First-principles data

[r²SCAN+rVV10] EtSH adsorbed on bare θ-TaN(0001), ending in Ta, adsorbed without dissociation, 1.12/nm² (remark: the surface is metastable, as it has a lower form; at best metastable, as a reacted form is lower in r2SCAN+rVV10): shortest bond from adsorbate S to surface Ta = 2.45 Å, largest change in S-H bond length on adsorption = 0.033 Å, largest change in S-C bond length on adsorption = 0.022 Å
[RPBE] H2S adsorbed on bare Ta(110), coverage 0.81 per nm², intact (remark: at best metastable, as a reacted form is lower in r2SCAN+rVV10): shortest bond from adsorbate S to surface Ta = 2.56 Å